DFT results

monoclinic CdMn2ZnTe4 [Cm] was studied in MACE-MPA-0 (machine-learned potential), where its incompressibility equals 39 GPa.